Formula, Symmetry, Method, Result
In3Al2P4Bi, R3m, PET-MAD-S 1.6 (machine-learned potential), cell volume per atom 25.8 Å3/atom
Li2BeSiTe4, I-4, HISS, C13 30.13 GPa; C33 48.05 GPa; C44 26.45 GPa; Poisson's ratio (Hill) 0.286; longitudinal acoustic velocity (polycrystalline average) 3.685 km s⁻¹; polycrystalline shear wave velocity 2.018 km s⁻¹